Calculated properties

r²SCAN predicts that BaMgPF (P4/nmm) has a static permittivity of 13.

r²SCAN predicts that Hg2Cd (P6/mmm) (wavelength: 708, thickness: 10) has a chroma C* of 6, a share of sunlight that a flat surface absorbs of 27 %, a share of daylight that a film 10 nm thick passes of 15 % and a width of the hyperbolic range of photon energy of 0.00 eV.